Task: estimate the HSE06+MBD (on r2SCAN+D4's structures) result for S4O12 (space group P-421c) (scheme: MBD, parts: molecules).
Answer: lattice energy at the HSE06+MBD level 73.8 kJ mol⁻¹